First-principles data

Co7H (space group #148) / DFT (r2SCAN) / magnetic moment per atom 1.61 μB/atom